Calculated properties

With r2SCAN+rVV10, we obtain for the IrRh2CoAl4 (11-20) surface in No. 166 (4.2 Å thick layer) an electron work function of 4.91 eV.

Calculations on the CrAl (001) surface in No. 129 (11.6 Å thick layer) with HSEsol yield an electron work function of 3.29 eV.

Calculations on the TiCo5Al4 (101) surface in No. 123 (5.6 Å thick layer) with GGA-PBEsol yield an electron work function of 4.14 eV.

Calculations on the CoAgCu (100) surface in No. 12 (11.9 Å thick layer) with HSEsol yield an electron work function of 4.11 eV.

With r²SCAN, we obtain for the Ti5Sb (010) surface in No. 65 (13.0 Å thick layer) an electron work function of 4.42 eV.

Calculations on the Pd2NiSb6 (10-10) surface in No. 162 (17.2 Å thick layer) with r²SCAN yield an electron work function of 4.67 eV.

Calculations on the (010) surface of Ca3Mg2In2 in Immm (10.0 Å film) with mBEEF yield an electron work function of 3.59 eV.

With HSE, we obtain for the Ti2NbCN2 (110) surface in No. 107 (4.3 Å thick layer) an electron work function of 2.77 eV.